Simulation summary

Calculations on interstitial N in MoP (space group P-6m2) (most stable site, N next to 1 P and 3 Mo, host P displaced off the lattice sites) with DFT-r2SCAN yield a shortest N-P distance of 1.61 Å, a shortest N-Mo distance of 2.04 Å and a distance of N from the nearest ideal P site (a vacated one) of 0.87 Å.